Formula  Case  Functional  Remark  Result
hydroxylated α-Al2O3(0001) surface with 15.3 bridging OH groups per nm²  Al atom (in C4H10AlO; bonded to O and C, and to 2 O of the surface) of the adsorbed product of the step O-AlEt2* + H2O2 → O-AlEt(OEt)* + H2O (earlier: AlEt3 monomer binds at O-H and loses Et as C2H6), surface concentration Γ = 0.73 nm⁻²  PBEsol ΔSCF on r²SCAN+rVV10 geometries  its lab check passed, but had no case like this; its calibration, in a metal, may not carry over; the product may have lower forms  Al 2p3/2 BE (vs. E_vac of the adsorbate-free surface, one-point calibration to experiment) 77.27 eV
bare Al(111) surface  surface Al atom (bonded to 9 Al, and to F of the adsorbate; 0.3 Å above the adsorbate-free surface's top heavy atom; one of 3 alike) beside intact adsorbed MoF6, surface concentration Γ = 0.91 nm⁻²  r²SCAN ΔSCF on r²SCAN+rVV10 geometries  its lab check passed, but had no case like this; at best metastable, as a reacted form is lower  Al 2p3/2 core-level binding energy relative to EF (calibrated against one experimental peak) 73.16 eV; Al 2p3/2 BE shift from the substrate signal 0.51 eV; ΔBE_initial(Al 2p3/2) vs. substrate peak 0.35 eV; final-state (screening) contribution to the Al 2p3/2 binding energy shift from the substrate line 0.16 eV
AlN(10-10) (clean surface)  surface Al atom (bonded to 3 N, and to N of the adsorbate; level with the adsorbate-free surface's top heavy atom; Al-N 1.85 to 1.97 Å, Al-adsorbate N 1.95 Å) beside reacted Ta(NMe2)5 (split into C8H24N4Ta (on Al and N) and C2H6N (on Al)), surface concentration Γ = 0.59 nm⁻²  PBEsol ΔSCF on r²SCAN+rVV10 geometries  its lab check passed, but had no case like this; its calibration, in a metal, may not carry over; other products may be lower  Al 2p3/2 BE (vs. E_vac of the adsorbate-free surface, one-point calibration to experiment) 78.46 eV